Sr₂Sb₂O₇ weberite by the study of doping limits (r2SCAN, against HSE06's band edges) -> depth of the n-type pinning level below the bottom of the conduction band -0.94 eV, p-type doping limit above the VBM 0.81 eV
Ga₂SnTe (I4̄2d, #122) by the study of doping limits (r2SCAN+rVV10, against HSE06's band edges) -> depth of the n-type pinning level below the bottom of the conduction band 0.17 eV, p-type doping limit above the VBM -0.16 eV
In₂GeSe (I4̄2d, #122) by the study of doping limits (r2SCAN+rVV10, against HSE06's band edges) -> depth of the n-type pinning level below the bottom of the conduction band -0.69 eV, p-type doping limit above the VBM 0.37 eV, lesser of the p-type doping limit above EV and the n-type doping limit below EC -0.69 eV
Ge4Se3S (Pmn21) by the study of doping limits (r2SCAN, against HSE06's band edges) -> depth of the n-type pinning level below the bottom of the conduction band 0.93 eV, p-type doping limit above the VBM -0.23 eV, lesser of the p-type doping limit above EV and the n-type doping limit below EC -0.23 eV
Pb₂O₃ (P2₁/c, #14) by the study of doping limits (r2SCAN+rVV10, against HSE06's band edges) -> depth of the n-type pinning level below the bottom of the conduction band 0.192 eV, p-type doping limit above the VBM 0.28 eV
TlTaS₃ (Pnma, #62) by the study of doping limits (r2SCAN, against HSE06's band edges) -> depth of the n-type pinning level below the bottom of the conduction band -0.17 eV, p-type doping limit above the VBM 0.25 eV
CsYZnTe₃ (Cmcm, #63) by the study of doping limits (r2SCAN+rVV10, against HSE06's band edges) -> depth of the n-type pinning level below the bottom of the conduction band 0.34 eV, p-type doping limit above the VBM -0.40 eV, lesser of the p-type doping limit above EV and the n-type doping limit below EC -0.40 eV
Cu3VTe2Se2 (Cmm2) by the study of doping limits (r2SCAN, against HSE06's band edges) -> depth of the n-type pinning level below the bottom of the conduction band -0.04 eV, p-type doping limit above the VBM -0.41 eV
Ag2HgSnTe2Se2 (C2) by the study of doping limits (r2SCAN+rVV10, against HSE06's band edges) -> depth of the n-type pinning level below the bottom of the conduction band -0.15 eV, p-type doping limit above the VBM 0.23 eV, lesser of the p-type doping limit above EV and the n-type doping limit below EC -0.15 eV
antifluorite Mg₂Si by the study of doping limits (r2SCAN, against HSE06's band edges) -> depth of the n-type pinning level below the bottom of the conduction band -0.748 eV, p-type doping limit above the VBM -0.32 eV
CuAuInAlSe4 (I-4) by the study of doping limits (r2SCAN, against HSE06's band edges) -> depth of the n-type pinning level below the bottom of the conduction band 0.71 eV, p-type doping limit above the VBM 0.12 eV
Zn₂InGaO₅ (P6₃/mmc, #194) by the study of doping limits (r2SCAN, against HSE06's band edges) -> depth of the n-type pinning level below the bottom of the conduction band -0.33 eV
In₄Te₃ (Pnnm, #58) by the study of doping limits (r2SCAN+rVV10, against HSE06's band edges) -> depth of the n-type pinning level below the bottom of the conduction band -0.05 eV, p-type doping limit above the VBM 0.09 eV
Cu₂CdGeTe₂Se₂ (C2, #5) by the study of doping limits (r2SCAN+rVV10, against HSE06's band edges) -> depth of the n-type pinning level below the bottom of the conduction band 0.302 eV, p-type doping limit above the VBM -0.07 eV
Cu2CdSnTeSe3 (Cm) by the study of doping limits (r2SCAN+rVV10, against HSE06's band edges) -> depth of the n-type pinning level below the bottom of the conduction band 0.10 eV, p-type doping limit above the VBM 0.02 eV, lesser of the p-type doping limit above EV and the n-type doping limit below EC 0.02 eV
Ge₂TeSe (Pm, #6) by the study of doping limits (r2SCAN+rVV10, against HSE06's band edges) -> depth of the n-type pinning level below the bottom of the conduction band 0.448 eV, p-type doping limit above the VBM -0.75 eV